First-principles data

Q: What does r²SCAN with a full core hole give for an O atom (of a hydroxyl; neighbours Ga at 1.92 Å (which has 4 O), In at 2.21 Å (6 O), Zn at 2.29 Å (5 O); H at 0.982 Å; 0.98 Å from the defect) at interstitial H (charge +1; as a hydroxyl; nearest metals Zn at 2.2 Å, Ga at 2.3 Å, In at 2.4 Å, In at 2.6 Å and Zn at 2.7 Å) in amorphous InGaZnO4 (remark: such values missed their lab check; a learned potential made the glass)?
A: The E$_{onset}$(with defect) − E$_{onset}$(without defect) for the same atom's O K-edge absorption is 2.14 eV and the O K-edge NEXAFS centroid shift referenced to the same atom without the defect is 0.85 eV.